RbBaBi intermetallic (#194) was studied in MACE-MPA-0 (machine-learned potential), where its c44 equals 14.12 GPa, its isotropic Poisson ratio (VRH) equals 0.264, its longitudinal sound speed in the polycrystalline material equals 2.554 km s⁻¹, its transverse sound velocity v_t of the polycrystalline aggregate equals 1.447 km s⁻¹ and its Θ_D (elastic) equals 136.4 K.

Within HSE06+D3(BJ), SO3 (#14) (biaxially strained by +1% in the (010) plane) is found to have a calculated lowest direct band-gap energy E_dir of 7.846 eV.